Simulation summary

Ru2NiAl3 in P-3m1 (+1.5% biaxial strain in the (0001) plane) was studied in DFT-PBEsol, where its volume equals 13 Å³ per atom.
Within DFT-PBEsol, ScPtCu in Cmcm is found to have a formation energy of -0.8 eV per atom.